Relaxed structures from a DFT study of InMe3 adsorbed on bare anatase TiO2(001)

They can include metastable forms and reference structures, such as a clean host or a free molecule. Learned potentials proposed many of the starting structures, and made any amorphous part.

A slab (C3H9InO72Ti36), relaxed in r2SCAN+rVV10 with the first 54 atoms held:
121
Lattice="11.3252 0 0 0 11.3252 0 0 0 29" pbc="T T F"
O 3.769 2.027 5
O 7.544 2.027 5
O 11.319 2.027 5
O 3.769 5.802 5
O 7.544 5.802 5
O 11.319 5.802 5
O 3.769 9.577 5
O 7.544 9.577 5
O 11.319 9.577 5
Ti 3.769 3.681 5.552
Ti 7.544 3.681 5.552
Ti 11.319 3.681 5.552
Ti 3.769 7.456 5.552
Ti 7.544 7.456 5.552
Ti 11.319 7.456 5.552
Ti 3.769 11.231 5.552
Ti 7.544 11.231 5.552
Ti 11.319 11.231 5.552
O 1.882 0.134 5.915
O 5.657 0.134 5.915
O 9.432 0.134 5.915
O 1.882 3.909 5.915
O 5.657 3.909 5.915
O 9.432 3.909 5.915
O 1.882 7.684 5.915
O 5.657 7.684 5.915
O 9.432 7.684 5.915
O 3.769 3.637 7.476
O 7.544 3.637 7.476
O 11.319 3.637 7.476
O 3.769 7.412 7.476
O 7.544 7.412 7.476
O 11.319 7.412 7.476
O 3.769 11.187 7.476
O 7.544 11.187 7.476
O 11.319 11.187 7.476
Ti 1.881 3.761 7.87
Ti 5.657 3.761 7.87
Ti 9.432 3.761 7.87
Ti 1.881 7.536 7.87
Ti 5.657 7.536 7.87
Ti 9.432 7.536 7.87
Ti 1.881 11.311 7.87
Ti 5.657 11.311 7.87
Ti 9.432 11.311 7.87
O 1.881 1.839 8.29
O 5.657 1.839 8.29
O 9.432 1.839 8.29
O 1.881 5.614 8.29
O 5.657 5.614 8.29
O 9.432 5.614 8.29
O 1.881 9.389 8.29
O 5.657 9.389 8.29
O 9.432 9.389 8.29
O 9.4 7.502 9.848
O 1.894 3.732 9.85
O 5.662 3.719 9.861
O 9.428 3.729 9.855
O 1.914 7.504 9.851
O 5.65 7.51 9.86
O 1.838 11.277 9.872
O 5.66 11.274 9.86
O 9.48 11.276 9.873
Ti 1.91 5.635 10.247
Ti 9.408 5.633 10.247
Ti 1.836 1.865 10.292
Ti 5.664 1.872 10.292
Ti 9.497 1.861 10.296
Ti 5.659 5.651 10.266
Ti 1.836 9.42 10.273
Ti 5.65 9.429 10.289
Ti 9.466 9.413 10.272
O 11.322 5.581 10.614
O 11.318 9.251 10.645
O 3.772 1.734 10.685
O 7.561 1.735 10.691
O 0.002 1.86 10.684
O 3.785 5.518 10.656
O 7.533 5.52 10.655
O 3.744 9.332 10.696
O 7.551 9.324 10.683
O 1.88 2.089 12.234
O 1.893 5.772 12.189
O 5.659 5.806 12.227
O 9.426 5.787 12.189
O 5.651 9.552 12.248
O 5.666 1.991 12.259
O 9.461 2.052 12.258
O 1.805 9.497 12.281
O 9.484 9.455 12.251
Ti 11.322 5.698 12.513
Ti 3.759 1.786 12.586
Ti 7.574 1.772 12.586
Ti 3.779 5.572 12.586
Ti 7.54 5.571 12.585
Ti 3.749 9.343 12.598
Ti 7.551 9.328 12.588
Ti 11.317 9.024 12.682
Ti 0.014 2.363 12.779
O 3.717 0.117 13.136
O 7.606 0.094 13.128
O 3.784 3.926 13.147
O 7.549 3.923 13.143
O 3.754 7.683 13.15
O 7.546 7.672 13.154
O 11.314 4.114 13.323
O 0.01 7.387 13.302
O 0.066 1.54 14.258
H 10.33 10.719 14.309
C 11.131 10.028 14.569
H 0.796 10.459 14.709
H 10.858 9.254 15.284
H 8.315 0.508 15.66
H 8.701 2.185 16.091
In 10.956 0.744 16.159
H 2.295 0.611 16.411
C 8.86 1.14 16.362
C 1.513 0.592 17.17
H 8.487 0.975 17.371
H 1.575 10.984 17.727
H 1.66 1.423 17.858

A slab (C3H9InO72Ti36), relaxed in r2SCAN+rVV10 with the first 54 atoms held:
121
Lattice="11.3252 0 0 0 11.3252 0 0 0 29" pbc="T T F"
O 3.769 2.027 5
O 7.544 2.027 5
O 11.319 2.027 5
O 3.769 5.802 5
O 7.544 5.802 5
O 11.319 5.802 5
O 3.769 9.577 5
O 7.544 9.577 5
O 11.319 9.577 5
Ti 3.769 3.681 5.552
Ti 7.544 3.681 5.552
Ti 11.319 3.681 5.552
Ti 3.769 7.456 5.552
Ti 7.544 7.456 5.552
Ti 11.319 7.456 5.552
Ti 3.769 11.231 5.552
Ti 7.544 11.231 5.552
Ti 11.319 11.231 5.552
O 1.882 0.134 5.915
O 5.657 0.134 5.915
O 9.432 0.134 5.915
O 1.882 3.909 5.915
O 5.657 3.909 5.915
O 9.432 3.909 5.915
O 1.882 7.684 5.915
O 5.657 7.684 5.915
O 9.432 7.684 5.915
O 3.769 3.637 7.476
O 7.544 3.637 7.476
O 11.319 3.637 7.476
O 3.769 7.412 7.476
O 7.544 7.412 7.476
O 11.319 7.412 7.476
O 3.769 11.187 7.476
O 7.544 11.187 7.476
O 11.319 11.187 7.476
Ti 1.881 3.761 7.87
Ti 5.657 3.761 7.87
Ti 9.432 3.761 7.87
Ti 1.881 7.536 7.87
Ti 5.657 7.536 7.87
Ti 9.432 7.536 7.87
Ti 1.881 11.311 7.87
Ti 5.657 11.311 7.87
Ti 9.432 11.311 7.87
O 1.881 1.839 8.29
O 5.657 1.839 8.29
O 9.432 1.839 8.29
O 1.881 5.614 8.29
O 5.657 5.614 8.29
O 9.432 5.614 8.29
O 1.881 9.389 8.29
O 5.657 9.389 8.29
O 9.432 9.389 8.29
O 1.914 11.278 9.849
O 1.835 3.726 9.873
O 5.656 3.724 9.86
O 9.477 3.726 9.872
O 1.889 7.505 9.854
O 5.655 7.495 9.861
O 9.421 7.506 9.852
O 5.659 11.286 9.86
O 9.399 11.279 9.851
Ti 1.907 9.409 10.246
Ti 9.404 9.41 10.246
Ti 1.845 1.865 10.273
Ti 5.66 1.879 10.29
Ti 9.474 1.868 10.273
Ti 1.822 5.637 10.295
Ti 5.654 5.646 10.292
Ti 9.484 5.639 10.293
Ti 5.656 9.426 10.265
O 11.32 1.7 10.643
O 11.319 9.356 10.613
O 3.757 1.778 10.689
O 7.564 1.78 10.694
O 3.758 5.509 10.689
O 7.548 5.509 10.687
O 11.316 5.635 10.683
O 3.782 9.294 10.656
O 7.529 9.294 10.656
O 5.659 2.005 12.249
O 1.861 5.839 12.249
O 9.442 5.853 12.241
O 9.422 9.55 12.189
O 1.89 9.556 12.189
O 5.656 9.581 12.228
O 1.822 1.918 12.26
O 9.502 1.936 12.272
O 5.653 5.765 12.259
Ti 11.318 9.47 12.512
Ti 3.758 1.784 12.592
Ti 7.56 1.79 12.596
Ti 3.745 5.554 12.586
Ti 7.561 5.558 12.586
Ti 3.775 9.345 12.585
Ti 7.536 9.346 12.586
Ti 11.32 1.47 12.68
Ti 11.312 6.135 12.782
O 3.707 3.881 13.139
O 7.602 3.888 13.14
O 3.771 7.697 13.142
O 7.535 7.699 13.145
O 3.764 0.127 13.152
O 7.555 0.131 13.15
O 11.321 7.887 13.323
O 11.312 11.158 13.299
O 11.293 5.314 14.262
H 0.946 3.094 14.412
C 0.073 2.466 14.579
H 10.432 2.968 14.595
H 0.201 1.679 15.319
H 2.797 4.311 15.77
H 8.798 4.398 16.133
In 0.15 4.48 16.188
C 2.237 4.674 16.633
H 2.474 5.726 16.793
C 9.484 4.475 16.977
H 2.525 4.109 17.518
H 9.28 5.397 17.521
H 9.328 3.63 17.646

A slab (C3H9InO72Ti36), relaxed in r2SCAN+rVV10 with the first 54 atoms held:
121
Lattice="11.3252 0 0 0 11.3252 0 0 0 29" pbc="T T F"
O 3.769 2.027 5
O 7.544 2.027 5
O 11.319 2.027 5
O 3.769 5.802 5
O 7.544 5.802 5
O 11.319 5.802 5
O 3.769 9.577 5
O 7.544 9.577 5
O 11.319 9.577 5
Ti 3.769 3.681 5.552
Ti 7.544 3.681 5.552
Ti 11.319 3.681 5.552
Ti 3.769 7.456 5.552
Ti 7.544 7.456 5.552
Ti 11.319 7.456 5.552
Ti 3.769 11.231 5.552
Ti 7.544 11.231 5.552
Ti 11.319 11.231 5.552
O 1.882 0.134 5.915
O 5.657 0.134 5.915
O 9.432 0.134 5.915
O 1.882 3.909 5.915
O 5.657 3.909 5.915
O 9.432 3.909 5.915
O 1.882 7.684 5.915
O 5.657 7.684 5.915
O 9.432 7.684 5.915
O 3.769 3.637 7.476
O 7.544 3.637 7.476
O 11.319 3.637 7.476
O 3.769 7.412 7.476
O 7.544 7.412 7.476
O 11.319 7.412 7.476
O 3.769 11.187 7.476
O 7.544 11.187 7.476
O 11.319 11.187 7.476
Ti 1.881 3.761 7.87
Ti 5.657 3.761 7.87
Ti 9.432 3.761 7.87
Ti 1.881 7.536 7.87
Ti 5.657 7.536 7.87
Ti 9.432 7.536 7.87
Ti 1.881 11.311 7.87
Ti 5.657 11.311 7.87
Ti 9.432 11.311 7.87
O 1.881 1.839 8.29
O 5.657 1.839 8.29
O 9.432 1.839 8.29
O 1.881 5.614 8.29
O 5.657 5.614 8.29
O 9.432 5.614 8.29
O 1.881 9.389 8.29
O 5.657 9.389 8.29
O 9.432 9.389 8.29
O 9.421 3.733 9.849
O 1.914 7.501 9.846
O 1.886 3.728 9.858
O 5.651 3.719 9.861
O 5.673 7.51 9.859
O 9.403 7.505 9.852
O 1.835 11.276 9.874
O 5.656 11.275 9.86
O 9.478 11.278 9.872
Ti 1.907 5.633 10.247
Ti 9.406 5.636 10.247
Ti 1.814 1.859 10.298
Ti 5.649 1.872 10.293
Ti 9.475 1.867 10.291
Ti 5.658 5.65 10.266
Ti 1.855 9.411 10.271
Ti 5.672 9.428 10.287
Ti 9.484 9.421 10.273
O 11.319 5.584 10.615
O 0 9.252 10.648
O 3.749 1.738 10.694
O 7.539 1.737 10.684
O 11.31 1.863 10.684
O 3.782 5.523 10.654
O 7.531 5.516 10.657
O 3.772 9.319 10.675
O 7.579 9.333 10.698
O 9.429 2.098 12.23
O 1.889 5.796 12.188
O 5.657 5.805 12.226
O 9.423 5.772 12.19
O 1.843 9.438 12.239
O 5.671 9.545 12.245
O 1.846 2.034 12.27
O 5.643 1.989 12.261
O 9.518 9.509 12.289
Ti 11.319 5.706 12.515
Ti 3.737 1.76 12.587
Ti 7.551 1.789 12.586
Ti 3.775 5.573 12.585
Ti 7.536 5.572 12.587
Ti 3.771 9.319 12.58
Ti 7.572 9.345 12.599
Ti 0.004 9.031 12.684
Ti 11.29 2.368 12.781
O 3.713 0.073 13.106
O 7.594 0.12 13.133
O 3.759 3.925 13.14
O 7.529 3.927 13.149
O 7.567 7.685 13.149
O 3.776 7.665 13.158
O 0.008 4.119 13.321
O 11.3 7.395 13.307
H 1.028 10.792 14.199
O 11.207 1.553 14.266
C 0.303 10.057 14.546
H 10.641 10.429 14.815
H 0.708 9.301 15.217
H 3.249 0.644 15.511
H 2.713 2.344 15.508
C 2.67 1.394 16.049
In 0.605 0.812 16.097
H 9.342 0.584 16.76
H 3.091 1.537 17.043
C 10.238 0.526 17.378
H 10.285 10.871 17.851
H 10.192 1.29 18.153

A slab (C3H9InO72Ti36), relaxed in r2SCAN+rVV10 with the first 54 atoms held:
121
Lattice="11.3252 0 0 0 11.3252 0 0 0 29" pbc="T T F"
O 3.769 2.027 5
O 7.544 2.027 5
O 11.319 2.027 5
O 3.769 5.802 5
O 7.544 5.802 5
O 11.319 5.802 5
O 3.769 9.577 5
O 7.544 9.577 5
O 11.319 9.577 5
Ti 3.769 3.681 5.552
Ti 7.544 3.681 5.552
Ti 11.319 3.681 5.552
Ti 3.769 7.456 5.552
Ti 7.544 7.456 5.552
Ti 11.319 7.456 5.552
Ti 3.769 11.231 5.552
Ti 7.544 11.231 5.552
Ti 11.319 11.231 5.552
O 1.882 0.134 5.915
O 5.657 0.134 5.915
O 9.432 0.134 5.915
O 1.882 3.909 5.915
O 5.657 3.909 5.915
O 9.432 3.909 5.915
O 1.882 7.684 5.915
O 5.657 7.684 5.915
O 9.432 7.684 5.915
O 3.769 3.637 7.476
O 7.544 3.637 7.476
O 11.319 3.637 7.476
O 3.769 7.412 7.476
O 7.544 7.412 7.476
O 11.319 7.412 7.476
O 3.769 11.187 7.476
O 7.544 11.187 7.476
O 11.319 11.187 7.476
Ti 1.881 3.761 7.87
Ti 5.657 3.761 7.87
Ti 9.432 3.761 7.87
Ti 1.881 7.536 7.87
Ti 5.657 7.536 7.87
Ti 9.432 7.536 7.87
Ti 1.881 11.311 7.87
Ti 5.657 11.311 7.87
Ti 9.432 11.311 7.87
O 1.881 1.839 8.29
O 5.657 1.839 8.29
O 9.432 1.839 8.29
O 1.881 5.614 8.29
O 5.657 5.614 8.29
O 9.432 5.614 8.29
O 1.881 9.389 8.29
O 5.657 9.389 8.29
O 9.432 9.389 8.29
O 9.421 3.732 9.85
O 1.914 7.501 9.847
O 1.886 3.728 9.857
O 5.651 3.719 9.861
O 5.672 7.51 9.859
O 9.403 7.505 9.851
O 1.835 11.276 9.874
O 5.656 11.275 9.86
O 9.478 11.278 9.872
Ti 1.907 5.633 10.247
Ti 9.405 5.636 10.247
Ti 1.814 1.86 10.297
Ti 5.649 1.872 10.293
Ti 9.476 1.866 10.291
Ti 5.657 5.65 10.266
Ti 1.854 9.411 10.271
Ti 5.671 9.428 10.288
Ti 9.483 9.421 10.273
O 11.318 5.584 10.615
O -0.001 9.252 10.648
O 3.749 1.738 10.694
O 7.54 1.736 10.684
O 11.31 1.862 10.684
O 3.782 5.523 10.654
O 7.531 5.517 10.657
O 3.771 9.319 10.676
O 7.578 9.333 10.698
O 9.43 2.096 12.231
O 1.889 5.794 12.188
O 5.657 5.805 12.226
O 9.422 5.772 12.19
O 1.841 9.441 12.241
O 5.67 9.546 12.245
O 1.847 2.037 12.268
O 5.644 1.989 12.261
O 9.516 9.508 12.288
Ti 11.319 5.705 12.515
Ti 3.737 1.761 12.586
Ti 7.552 1.788 12.586
Ti 3.775 5.573 12.585
Ti 7.536 5.572 12.587
Ti 3.77 9.32 12.581
Ti 7.571 9.344 12.599
Ti 0.002 9.031 12.684
Ti 11.291 2.368 12.781
O 3.712 0.076 13.109
O 7.594 0.12 13.134
O 3.76 3.925 13.141
O 7.529 3.927 13.149
O 7.566 7.684 13.149
O 3.775 7.665 13.157
O 0.006 4.119 13.321
O 11.3 7.394 13.307
H 1.023 10.78 14.215
O 11.216 1.552 14.267
C 0.285 10.053 14.551
H 10.623 10.435 14.803
H 0.671 9.293 15.229
H 3.225 0.598 15.542
H 2.719 2.304 15.553
In 0.58 0.802 16.107
C 2.655 1.351 16.084
H 9.305 0.606 16.732
H 3.07 1.476 17.083
C 10.191 0.547 17.364
H 10.221 10.898 17.85
H 10.141 1.321 18.128

A slab (C3H9InO72Ti36), relaxed in r2SCAN+rVV10 with the first 54 atoms held:
121
Lattice="11.3252 0 0 0 11.3252 0 0 0 29" pbc="T T F"
O 3.769 2.027 5
O 7.544 2.027 5
O 11.319 2.027 5
O 3.769 5.802 5
O 7.544 5.802 5
O 11.319 5.802 5
O 3.769 9.577 5
O 7.544 9.577 5
O 11.319 9.577 5
Ti 3.769 3.681 5.552
Ti 7.544 3.681 5.552
Ti 11.319 3.681 5.552
Ti 3.769 7.456 5.552
Ti 7.544 7.456 5.552
Ti 11.319 7.456 5.552
Ti 3.769 11.231 5.552
Ti 7.544 11.231 5.552
Ti 11.319 11.231 5.552
O 1.882 0.134 5.915
O 5.657 0.134 5.915
O 9.432 0.134 5.915
O 1.882 3.909 5.915
O 5.657 3.909 5.915
O 9.432 3.909 5.915
O 1.882 7.684 5.915
O 5.657 7.684 5.915
O 9.432 7.684 5.915
O 3.769 3.637 7.476
O 7.544 3.637 7.476
O 11.319 3.637 7.476
O 3.769 7.412 7.476
O 7.544 7.412 7.476
O 11.319 7.412 7.476
O 3.769 11.187 7.476
O 7.544 11.187 7.476
O 11.319 11.187 7.476
Ti 1.881 3.761 7.87
Ti 5.657 3.761 7.87
Ti 9.432 3.761 7.87
Ti 1.881 7.536 7.87
Ti 5.657 7.536 7.87
Ti 9.432 7.536 7.87
Ti 1.881 11.311 7.87
Ti 5.657 11.311 7.87
Ti 9.432 11.311 7.87
O 1.881 1.839 8.29
O 5.657 1.839 8.29
O 9.432 1.839 8.29
O 1.881 5.614 8.29
O 5.657 5.614 8.29
O 9.432 5.614 8.29
O 1.881 9.389 8.29
O 5.657 9.389 8.29
O 9.432 9.389 8.29
O 5.641 7.517 9.824
O 1.865 11.291 9.848
O 5.696 11.277 9.848
O 1.935 3.717 9.875
O 5.623 3.724 9.893
O 9.41 3.725 9.873
O 1.877 7.502 9.86
O 9.412 7.491 9.863
O 9.452 11.283 9.855
Ti 1.849 9.41 10.239
Ti 5.66 9.398 10.228
Ti 9.445 9.403 10.245
Ti 1.93 1.871 10.279
Ti 5.729 1.861 10.272
Ti 9.413 1.866 10.285
Ti 1.92 5.635 10.311
Ti 5.616 5.643 10.299
Ti 9.347 5.626 10.321
O 7.548 9.318 10.629
O 11.31 9.296 10.639
O 3.758 9.364 10.608
O 3.809 1.684 10.709
O 0.042 1.799 10.72
O 7.564 1.789 10.655
O 11.295 5.5 10.702
O 3.748 5.597 10.707
O 7.5 5.573 10.736
O 5.597 6.147 12.17
O 5.648 9.498 12.173
O 1.866 9.606 12.171
O 9.431 9.554 12.192
O 5.722 1.797 12.28
O 9.415 1.849 12.252
O 1.988 1.966 12.325
O 1.865 5.846 12.268
O 9.386 5.79 12.292
Ti 7.546 9.405 12.544
Ti 3.751 9.513 12.511
Ti 3.795 1.5 12.628
Ti 0.009 1.788 12.611
Ti 11.292 5.538 12.576
Ti 11.313 9.366 12.584
Ti 7.585 1.419 12.729
Ti 7.466 6.081 12.745
Ti 3.731 6.236 12.75
O 11.314 3.845 13.1
O 11.315 7.727 13.135
O 0.025 0.124 13.172
O 7.52 11.088 13.32
O 3.772 11.217 13.297
O 7.566 7.819 13.366
O 3.674 7.969 13.361
H 4.629 3.217 13.59
O 7.083 5.044 14.063
O 3.929 5.396 14.217
C 4.351 2.709 14.512
C 7.928 2.27 14.607
H 8.3 3.291 14.571
H 4.856 1.784 14.768
H 3.35 2.887 14.889
H 8.703 1.599 14.994
H 7.067 2.185 15.279
In 5.481 4.507 15.334
C 5.917 5.078 17.346
H 6.932 5.469 17.374
H 5.216 5.851 17.656
H 5.833 4.223 18.014

A slab (C3H9InO72Ti36), relaxed in r2SCAN+rVV10 with the first 54 atoms held:
121
Lattice="11.3252 0 0 0 11.3252 0 0 0 29" pbc="T T F"
O 3.769 2.027 5
O 7.544 2.027 5
O 11.319 2.027 5
O 3.769 5.802 5
O 7.544 5.802 5
O 11.319 5.802 5
O 3.769 9.577 5
O 7.544 9.577 5
O 11.319 9.577 5
Ti 3.769 3.681 5.552
Ti 7.544 3.681 5.552
Ti 11.319 3.681 5.552
Ti 3.769 7.456 5.552
Ti 7.544 7.456 5.552
Ti 11.319 7.456 5.552
Ti 3.769 11.231 5.552
Ti 7.544 11.231 5.552
Ti 11.319 11.231 5.552
O 1.882 0.134 5.915
O 5.657 0.134 5.915
O 9.432 0.134 5.915
O 1.882 3.909 5.915
O 5.657 3.909 5.915
O 9.432 3.909 5.915
O 1.882 7.684 5.915
O 5.657 7.684 5.915
O 9.432 7.684 5.915
O 3.769 3.637 7.476
O 7.544 3.637 7.476
O 11.319 3.637 7.476
O 3.769 7.412 7.476
O 7.544 7.412 7.476
O 11.319 7.412 7.476
O 3.769 11.187 7.476
O 7.544 11.187 7.476
O 11.319 11.187 7.476
Ti 1.881 3.761 7.87
Ti 5.657 3.761 7.87
Ti 9.432 3.761 7.87
Ti 1.881 7.536 7.87
Ti 5.657 7.536 7.87
Ti 9.432 7.536 7.87
Ti 1.881 11.311 7.87
Ti 5.657 11.311 7.87
Ti 9.432 11.311 7.87
O 1.881 1.839 8.29
O 5.657 1.839 8.29
O 9.432 1.839 8.29
O 1.881 5.614 8.29
O 5.657 5.614 8.29
O 9.432 5.614 8.29
O 1.881 9.389 8.29
O 5.657 9.389 8.29
O 9.432 9.389 8.29
O 1.881 7.517 9.806
O 1.881 3.741 9.863
O 5.563 3.701 9.884
O 9.524 3.701 9.884
O 5.675 7.5 9.86
O 9.412 7.5 9.86
O 1.881 11.275 9.851
O 5.56 11.299 9.867
O 9.526 11.298 9.867
Ti 1.881 1.871 10.19
Ti 1.881 9.387 10.24
Ti 5.615 5.621 10.293
Ti 9.472 5.621 10.293
Ti 1.881 5.652 10.275
Ti 5.662 9.408 10.253
Ti 9.425 9.407 10.253
Ti 5.566 1.857 10.355
Ti 9.519 1.857 10.355
O 3.768 9.297 10.639
O 11.319 9.298 10.639
O 7.543 9.366 10.632
O 7.543 1.781 10.691
O 7.544 5.452 10.661
O 0.001 5.602 10.684
O 3.761 5.602 10.683
O 0.161 1.81 10.902
O 3.601 1.81 10.902
O 1.881 6.167 12.124
O 5.658 5.8 12.239
O 9.429 5.801 12.239
O 1.881 9.384 12.183
O 5.651 9.532 12.194
O 9.436 9.532 12.194
O 5.604 1.826 12.262
O 9.482 1.825 12.262
Ti 7.543 1.731 12.589
Ti 7.543 5.501 12.552
Ti 7.543 9.345 12.581
Ti 3.772 9.363 12.562
Ti 11.315 9.364 12.562
Ti 0.013 6.049 12.661
Ti 3.749 6.048 12.66
Ti 0.016 1.449 12.924
Ti 3.746 1.45 12.925
O 1.881 2.077 13.097
O 7.543 3.814 13.064
O 7.543 7.696 13.108
O 7.543 0.065 13.164
O 0.086 11.07 13.325
O 3.676 11.071 13.324
O 3.834 7.771 13.369
O 11.253 7.772 13.37
O 0.299 4.794 13.804
O 3.463 4.791 13.802
In 1.881 3.711 14.614
C 4.509 2.12 14.774
C 10.577 2.118 14.772
H 4.919 3.129 14.765
H 10.17 3.128 14.765
H 5.326 1.394 14.875
H 9.759 1.394 14.873
H 3.856 1.969 15.637
H 11.233 1.966 15.633
C 1.877 3.442 16.731
H 1.871 2.382 16.977
H 0.986 3.917 17.137
H 2.772 3.908 17.142

A slab (C3H9InO72Ti36), relaxed in r2SCAN+rVV10 with the first 54 atoms held:
121
Lattice="11.3252 0 0 0 11.3252 0 0 0 29" pbc="T T F"
O 3.769 2.027 5
O 7.544 2.027 5
O 11.319 2.027 5
O 3.769 5.802 5
O 7.544 5.802 5
O 11.319 5.802 5
O 3.769 9.577 5
O 7.544 9.577 5
O 11.319 9.577 5
Ti 3.769 3.681 5.552
Ti 7.544 3.681 5.552
Ti 11.319 3.681 5.552
Ti 3.769 7.456 5.552
Ti 7.544 7.456 5.552
Ti 11.319 7.456 5.552
Ti 3.769 11.231 5.552
Ti 7.544 11.231 5.552
Ti 11.319 11.231 5.552
O 1.882 0.134 5.915
O 5.657 0.134 5.915
O 9.432 0.134 5.915
O 1.882 3.909 5.915
O 5.657 3.909 5.915
O 9.432 3.909 5.915
O 1.882 7.684 5.915
O 5.657 7.684 5.915
O 9.432 7.684 5.915
O 3.769 3.637 7.476
O 7.544 3.637 7.476
O 11.319 3.637 7.476
O 3.769 7.412 7.476
O 7.544 7.412 7.476
O 11.319 7.412 7.476
O 3.769 11.187 7.476
O 7.544 11.187 7.476
O 11.319 11.187 7.476
Ti 1.881 3.761 7.87
Ti 5.657 3.761 7.87
Ti 9.432 3.761 7.87
Ti 1.881 7.536 7.87
Ti 5.657 7.536 7.87
Ti 9.432 7.536 7.87
Ti 1.881 11.311 7.87
Ti 5.657 11.311 7.87
Ti 9.432 11.311 7.87
O 1.881 1.839 8.29
O 5.657 1.839 8.29
O 9.432 1.839 8.29
O 1.881 5.614 8.29
O 5.657 5.614 8.29
O 9.432 5.614 8.29
O 1.881 9.389 8.29
O 5.657 9.389 8.29
O 9.432 9.389 8.29
O 9.432 7.517 9.806
O 1.789 3.701 9.884
O 5.75 3.701 9.884
O 9.432 3.741 9.863
O 1.901 7.499 9.86
O 5.638 7.5 9.86
O 1.785 11.298 9.868
O 5.753 11.298 9.867
O 9.432 11.275 9.852
Ti 9.431 1.87 10.19
Ti 9.432 9.387 10.24
Ti 1.841 5.622 10.293
Ti 5.698 5.621 10.293
Ti 9.432 5.652 10.275
Ti 1.888 9.408 10.253
Ti 5.651 9.408 10.253
Ti 1.789 1.857 10.355
Ti 5.744 1.857 10.354
O 7.545 9.297 10.639
O 11.319 9.296 10.639
O 3.769 9.366 10.632
O 3.77 1.781 10.692
O 3.769 5.452 10.661
O 7.552 5.602 10.683
O 11.312 5.602 10.683
O 7.713 1.81 10.902
O 11.153 1.81 10.901
O 9.432 6.168 12.123
O 1.883 5.8 12.239
O 5.655 5.8 12.239
O 9.432 9.384 12.182
O 1.877 9.531 12.194
O 5.662 9.532 12.194
O 1.83 1.826 12.263
O 5.709 1.827 12.263
Ti 3.77 1.73 12.588
Ti 3.769 5.501 12.552
Ti 3.769 9.344 12.581
Ti 7.541 9.363 12.561
Ti 11.323 9.362 12.562
Ti 7.564 6.048 12.66
Ti 11.299 6.046 12.66
Ti 7.567 1.449 12.924
Ti 11.297 1.449 12.925
O 9.432 2.076 13.095
O 3.77 3.814 13.063
O 3.77 7.694 13.107
O 3.769 0.064 13.163
O 7.637 11.07 13.324
O 11.227 11.07 13.323
O 0.059 7.77 13.369
O 7.479 7.771 13.369
O 7.851 4.792 13.802
O 11.012 4.79 13.8
In 9.431 3.709 14.614
C 0.732 2.114 14.777
C 6.806 2.115 14.775
H 1.14 3.124 14.774
H 6.401 3.127 14.775
H 1.551 1.391 14.878
H 5.985 1.395 14.876
H 0.076 1.96 15.638
H 7.462 1.958 15.636
C 9.425 3.437 16.731
H 9.431 2.377 16.973
H 8.527 3.9 17.135
H 10.312 3.913 17.143
